Computed values

Formula, Functional, Remark, κ_AF(600 K) [W/m-K]
"melt-quenched amorphous SiO2–K2O (87 mol% SiO2, 13 mol% K2O)", r2SCAN+rVV10, a learned potential made the glass; this method failed its lab check; its conductivities tend to be low, 0.854